GFN1-xTB (tight binding) run on indium gallium aluminum nitride (In4GaAlN6) in P3m1 finished: Voigt–Reuss–Hill shear modulus = 32.20 GPa, VRH Young's modulus = 85.48 GPa, elastic stiffness c11 = 127.0 GPa, elastic stiffness c12 = 59.11 GPa, elastic stiffness c13 = 55.75 GPa, elastic stiffness c33 = 148.6 GPa
PET-MAD-S 1.6 (machine-learned potential) run on Ga4NAs2Sb in I-4 finished: Voigt–Reuss–Hill shear modulus = 44.08 GPa, VRH Young's modulus = 110.5 GPa, elastic stiffness c11 = 118.0 GPa, elastic stiffness c12 = 53.24 GPa, elastic stiffness c13 = 54.15 GPa, elastic stiffness c33 = 112.2 GPa
PET-MAD-S 1.6 (machine-learned potential) run on cesium indium gallium selenide (Cs2InGaSe4) in C2 finished: Voigt–Reuss–Hill shear modulus = 7.38 GPa, VRH Young's modulus = 18.66 GPa, highest phonon frequency at q = 0 for the cell used in the calculation = 263.3 1/cm, mixing energy relative to CsInSe2 and CsGaSe2 in the C2/c structure = 5.340 meV/atom, Poisson's ratio (Voigt–Reuss–Hill average) = 0.264, longitudinal sound speed in the polycrystalline material = 2.296 km s⁻¹
SevenNet-0 (machine-learned potential) run on RhNiCu in P4mm finished: Voigt–Reuss–Hill shear modulus = 51.42 GPa, VRH Young's modulus = 140.7 GPa, elastic stiffness c11 = 274.6 GPa, elastic stiffness c12 = 139.6 GPa, elastic stiffness c13 = 162.7 GPa, elastic stiffness c33 = 172.4 GPa
AM05 run on RbKPdBr2Cl2 in P2/m finished: Voigt–Reuss–Hill shear modulus = 7.10 GPa, VRH Young's modulus = 17.82 GPa, highest phonon frequency at q = 0 for the cell used in the calculation = 322.6 1/cm, mixing energy relative to RbKPdBr4 and RbKPdCl4 in the Pmmm structure = -0.235 meV/atom, Poisson's ratio (Voigt–Reuss–Hill average) = 0.255, longitudinal sound speed in the polycrystalline material = 2.565 km s⁻¹
Stillinger-Weber (force field) run on ordered ZnS0.2Te0.8 in R3m finished: Voigt–Reuss–Hill shear modulus = 26.77 GPa, VRH Young's modulus = 71.15 GPa, elastic stiffness c11 = 115.5 GPa, elastic stiffness c12 = 57.04 GPa, elastic stiffness c13 = 45.31 GPa, elastic stiffness c33 = 101.3 GPa
PET-OMAD-S (machine-learned potential) run on Na3SbS2Se2 in Fmm2 finished: Voigt–Reuss–Hill shear modulus = 10.30 GPa, VRH Young's modulus = 26.77 GPa, Poisson's ratio (Voigt–Reuss–Hill average) = 0.299, longitudinal sound speed in the polycrystalline material = 3.184 km s⁻¹, isotropic aggregate V_S = 1.704 km s⁻¹, elastic Debye temperature θ_D = 196.1 K
PBEsol run on Sc2TiGeO7 in Cm finished: Voigt–Reuss–Hill shear modulus = 48.96 GPa, VRH Young's modulus = 132.0 GPa, highest phonon frequency at q = 0 for the cell used in the calculation = 934.2 1/cm, Poisson's ratio (Voigt–Reuss–Hill average) = 0.348, longitudinal sound speed in the polycrystalline material = 7.404 km s⁻¹, isotropic aggregate V_S = 3.575 km s⁻¹
PBEsol run on InAl2P2Sb in Imm2 finished: Voigt–Reuss–Hill shear modulus = 34.28 GPa, VRH Young's modulus = 87.99 GPa, Poisson's ratio (Voigt–Reuss–Hill average) = 0.283, empirically predicted hardness H_V = 5.176 GPa, longitudinal sound speed in the polycrystalline material = 5.336 km s⁻¹
PET-MAD-S 1.6 (machine-learned potential) run on Hf-V-Al compound HfVAl2 in I4/mmm finished: Voigt–Reuss–Hill shear modulus = 43.60 GPa, VRH Young's modulus = 117.4 GPa, elastic stiffness c11 = 145.3 GPa, elastic stiffness c12 = 135.5 GPa, elastic stiffness c13 = 101.2 GPa, elastic stiffness c33 = 178.2 GPa
SevenNet-l3i5 (machine-learned potential) run on TaRuFeZn in F-43m finished: Voigt–Reuss–Hill shear modulus = 44.44 GPa, VRH Young's modulus = 125.3 GPa, elastic stiffness c11 = 266.1 GPa, elastic stiffness c12 = 212.4 GPa, elastic stiffness c44 = 62.33 GPa, Poisson's ratio (Voigt–Reuss–Hill average) = 0.409
HSE06 run on Hf-Mn-Ga compound HfMnGa in I4mm finished: Voigt–Reuss–Hill shear modulus = 80.71 GPa, VRH Young's modulus = 204.8 GPa, elastic stiffness c11 = 282.6 GPa, elastic stiffness c12 = 86.48 GPa, elastic stiffness c13 = 115.5 GPa, elastic stiffness c33 = 164.0 GPa